CdHg4Se2S3 (C2) was studied in r2SCAN+D3(BJ) (remark: doubtful: it includes the strain energy of another functional's geometry), where its energy of mixing from CdHg4Se5 and CdHg4S5 in the I-4 structure equals 4.095 meV/atom.